{"compound": "diamond cubic Si", "space_group": "Fd-3m", "system": "Ag on Si's site, in its lowest form at each charge", "method": "DFT-HSE06", "remark": "the spin is unsure; it may have changed its form", "change in formation energy at +1% strain under uniaxial stress along [110] in the most favourable orientation (charge 0) [meV]": -82}